Computed values

DFT-HSE06 gives a B–F defect pair (B_Ga–F_i) in GaN (charge 0, spin 1/2, about Cs symmetry, nucleus: Ga with 4 N at 1.92 to 1.95 Å, 1.92 Å from the atom with the most spin) (remark: the isotropic part lacks core polarization) a Fermi contact term for ⁶⁹Ga of -42.5 MHz and a b(⁶⁹Ga) (axial hf term, A∥ = a + 2b) of 2.54 MHz.

PBEsol on HSE06 geometries predicts that an Al–Be defect pair (Al_Ga–Be_Ga) in beta-Ga2O3 in C2/m, monoclinic (charge 0, spin 1/2, on the Ga site with 4 O at a mean 1.84 Å and the Ga site with 6 O at a mean 2.00 Å, about C1 symmetry, nucleus: Ga with 6 O at 1.94 to 2.09 Å, 4.2 Å from the atom with the most spin) (remark: the isotropic part lacks core polarization) has a Fermi contact term for ⁶⁹Ga of -8.42 MHz and a b(⁶⁹Ga) (axial hf term, A∥ = a + 2b) of 0.23 MHz.